Computed values

DD-PBE0 on HSE06 geometries predicts that the F_O-B_Si complex in quartz (silicon(IV) oxide) (No. 154) (charge -1, spin 1/2, about C1 symmetry, nucleus: O with 2 Si at 1.61 Å, 3.62 Å from the atom with the most spin) (remark: this charge is never the stable one) has an isotropic ¹⁷O HFCC of -4.19 MHz, an anisotropic part b of the ¹⁷O hyperfine interaction (A∥ = a_iso + 2b) of -0.64 MHz, a ¹⁷O nuclear quadrupole coupling e²Qq/h of -5.54 MHz and an atomic spin population (Voronoi partitioning) of 0.011 electrons.